Computed values

r²SCAN ΔSCF on r²SCAN+rVV10 geometries predicts that an N atom (in Cl3H3MoN2; bonded to 2 H and N; donating an H bond to O) of the adsorbed product of the step O-MoCl4* + N2H4 → O-MoCl3(NHNH2)* + HCl (earlier: MoCl5 binds at O-H and loses Cl as HCl) on α-cristobalite SiO$_{2}$(101) with 4.9 Q³ silanols/nm² (surface coverage 0.61 nm⁻²) (remark: not checked against measurements; the product may have lower forms) has a N 1s binding energy shift relative to N bonded to 2 H and N in gas-phase N$_{2}$H$_{4}$ of -0.07 eV, a N 1s chemical shift in the initial-state approximation, referenced to nitrogen bonded to 2 H and one N in the free N$_{2}$H$_{4}$ molecule of 2.38 eV and a N 1s BE shift due to final-state effects (ref. N bound to 2 H and N in N$_{2}$H$_{4}$ vapour) of -2.45 eV. r²SCAN + transition-state theory with r²SCAN vibrations gives Si_ad on Si-terminated C40-TaSi$_{2}$(10-11) (surface atoms repositioned to the most stable arrangement identified in the cell of the ideal termination) (remark: this method missed its lab check on pure metals' adatoms) a base-10 logarithm of the defect diffusion coefficient (cm²/s) parallel to [010] at 300 °C of -6.6, a decimal logarithm of the thickness-weighted surface mass diffusivity δD in cm³/s at 100 °C, [010] direction, in the stoichiometric crystal of -19.8, a decimal logarithm of the thickness-weighted surface mass diffusivity δD in cm³/s at 300 °C, [010] direction, in the stoichiometric crystal of -16.5 and a decimal logarithm of the thickness-weighted surface mass diffusivity δD in cm³/s at 400 °C, [010] direction, in the stoichiometric crystal of -15.6. LAK on r²SCAN geometries gives a Zn atom (neighbours O at 1.90, 1.91 and 2.00 Å; H at 1.85 Å; nearest metal Zn at 2.74 Å; 1.66 Å from the defect) at an O vacancy holding two H (charge +1; as one H on metal and a hydroxyl; the missing O was bonded to 2 Ga and 2 Zn; nearest metals Zn at 1.7 Å, Ga at 1.9 Å, Ga at 2.3 Å, Zn at 2.5 Å and Ga at 3.4 Å) in a-In–Ga–Zn–O with cation ratio In:Ga:Zn = 1:3:2 (remark: a learned potential made the glass; it may ionize in a larger cell; this form is never the stable one in HSE06) a s-orbital spin population in the atom's PAW sphere of 0.029 electrons, a p-projected spin density integrated over the atomic PAW sphere of 0.032 electrons and a local d spin magnetization in the PAW sphere of 0.011 electrons. hybrid DFT (HSE06) gives V_O in amorphous In-Ga-Zn-O (In:Ga:Zn = 1:1:2 at. ratio) (site average) (remark: a learned potential made the glass; not checked against measurements; the RPA puts such levels lower in energy; some of its traps are shallow in r2SCAN, and may ionise in a larger cell) a (2+/0) level's depth below the conduction band minimum of 0.05 eV, a depth of the ε(+2/0) transition level below the CBM, after any downhill hop at each charge of -0.03 eV and an E$_{C}$ − ε(+2/0), both charge states at one site of 0.13 eV. r²SCAN+rVV10 gives a single Bi adatom on monolayer MoS2 a nearest-neighbour distance to S at the saddle point for the most facile hop of 3.48 Å, a h$_{TS}$ of the easiest hop (zero at the clean surface's outermost atom) of 3.04 Å, a q$_{Bader}$ at the saddle point of the easiest hop of 0.13 e and a size of the adatom's Hirshfeld spin moment at the activated state of the easiest hop of 2.62 μB. DFT (r2SCAN) predicts that an O atom (bonded to 1 In and 2 Ga; 3.95 Å from the defect) at interstitial H (charge -1; as a hydroxyl; nearest metals Zn at 2.5 Å, Ga at 2.6 Å, Zn at 2.6 Å, Zn at 2.6 Å and In at 2.7 Å) in a-In–Ga–Zn–O with cation ratio In:Ga:Zn = 3:1:2 (remark: not checked against measurements; a learned potential made the glass; it may ionize in a larger cell; metals trap two of the electrons, and in HSE06 such forms are almost never as stable as charge +1; includes a lasting rearrangement of the glass; without the cell's charged background, about 0.2 eV higher per unit of positive charge; with the core hole its sign may differ) has a ΔE$_{B}$(O 1s, initial state) with respect to the pristine-film O average of 0.18 eV and an O 1s binding energy shift without final-state effects, relative to the same atom in the absence of the defect of -0.19 eV. hybrid DFT (HSE06) gives orthorhombic Pca2_1 Hf$_{0.5}$Zr$_{0.5}$O$_{2}$ with Gd and Ti on 12.5% and 6.25% of the cation sites and compensating V_O on 3.12% of the O sites (fully relaxed, single Hf$_{13}$Zr$_{13}$Gd$_{4}$Ti$_{2}$O$_{62}$ SQS) (remark: not checked against measurements; the polar phase is strongly distorted) an a lattice parameter of 5.232 Å, a b-axis lattice parameter of 5.104 Å and a cell parameter c of 5.111 Å. hybrid DFT (HSE06) predicts that nitrogen vacancy near the SiO$_{2}$/GaN(1-100) interface (depth in GaN = 0.6 Å relative to interface 2, first-shell neighbours 3×Ga, 1×Si) (remark: one site in one model; a metastable level; the defect moves or rebonds away from this site; includes a wider rearrangement of the stack; not converged with the cell's size; this method missed its lab check; includes rebonding) has a Franck–Condon (vertical) charge transition level, +3 → +2, above the GaN valence band edge of 3.13 eV, a relaxation energy after the vertical transition from charge +3 to +2 of 1.52 eV, a Franck–Condon (vertical) charge transition level, +2 → +3, above the GaN valence band edge of 0.21 eV, a relaxation energy after the vertical transition from charge +2 to +3 of 1.40 eV and a configuration-coordinate difference ΔQ between the +3 and +2 charge states of 9.6 amu^½ Å.